r²SCAN+rVV10 run on anatase TiO2 co-doped with 1 Bi and 1 Ta on Ti sites per 16 formula units, lowest in energy of the arrangements tried, cell shape and volume relaxed, space group P1 (remark: not checked against measurements) finished: length of the shortest cell axis = 3.783 Å, intermediate lattice parameter = 3.812 Å, longest unit-cell edge = 9.893 Å, volume per f.u. = 35.67 Å^3, maximum displacement d_max from ideal sites = 0.67 Å